First-principles data

Compound	Space group	Theory	Result
Hf3S5Te	P3m1	rVV10	elastic constant C33 42.43 GPa; elastic constant C44 9.77 GPa; Poisson's ratio (Hill average) 0.242
YCoIrGe2	I-4m2	DFT-PBEsol	elastic constant C33 253.8 GPa; elastic constant C44 83.31 GPa; Poisson's ratio (Hill average) 0.281; longitudinal speed of sound in a polycrystal 5.128 km/s; transverse speed of sound in a polycrystal 2.832 km/s; elastic Debye temperature 370.2 K
ScZrTi2Bi2	I4mm	DFT-PBEsol	elastic constant C33 165.2 GPa; elastic constant C44 46.27 GPa; Poisson's ratio (Hill average) 0.302; longitudinal speed of sound in a polycrystal 4.394 km/s; transverse speed of sound in a polycrystal 2.341 km/s; elastic Debye temperature 281.1 K
KMg4P3	P4/mmm	AM05	elastic constant C33 41.69 GPa; elastic constant C44 1.63 GPa; Poisson's ratio (Hill average) 0.314